Calculated properties

Formula  Space group  Method  Spin–orbit lowering of the HSE06 gap Eg [eV]
TlBiTe2  #194  HSE06 with spin-orbit coupling  0.94